When the (110) facet of pyrochlore yttrium dititanate is calculated with r2SCAN meta-GGA, the specific surface energy is 1.3 J m⁻².

We ran r2SCAN+rVV10 on the (20-23) facet of hexagonal Sc₂OS (space group P6₃/mmc, hexagonal) and found that its specific surface energy is 1.3 J m⁻².

We ran r2SCAN+rVV10 on the (001) facet of tetragonal PdSr₃H₄O (space group P4/mmm, tetragonal) and found that its specific surface energy is 0.3 J m⁻².

When the (211) facet of orthorhombic OsThSb₃ (space group Pbcm, orthorhombic) is calculated with r2SCAN meta-GGA, the specific surface energy is 1.0 J m⁻².